First-principles data

- Ga₄Al₂PSb₃As₂ (space group P1): HSE12s theoretical bandgap 0.86 eV
- La₃MnGa₃Ge₂(101̄0) (space group P6̄2m), d_slab = 12.4 Å: HSE06 hybrid DFT (remark: not the ground state) theoretical bandgap 0.00 eV
- Sc₂Se₂Te(100) (space group Immm), d_slab = 7.8 Å: DFT-LDA theoretical bandgap 0.81 eV
- Mg₄TiPt₅(110) (space group P4/mmm), d_slab = 6.2 Å: DFT (PBEsol) theoretical bandgap 0.00 eV
- RbDyO2 (space group R-3m), (11-20) surface, 3.5 Å film: DFT (PBEsol) (remark: doubtful: the gap is so narrow that the bands may be crossed or inverted) theoretical bandgap 0.06 eV
- Ti₄InC₂P (space group P6̄m2): r2SCAN+SOC theoretical bandgap 0.00 eV
- CaPdSeO₆(112̄0) (space group P312), d_slab = 7.5 Å: HISS theoretical bandgap 2.69 eV
- NbPd3 (space group P63/mmc): DFT-LDA theoretical bandgap 0.00 eV